Task: estimate the r2SCAN result for Hf2Ag (No. 139).
Answer: vibrational free energy (50 K) 20 meV/atom, vibrational free energy (100 K) 14 meV/atom, vibrational free energy (200 K) -13 meV/atom, vibrational free energy (298 K) -51 meV/atom, vibrational free energy (600 K) -213 meV/atom and vibrational free energy (1000 K) -487 meV/atom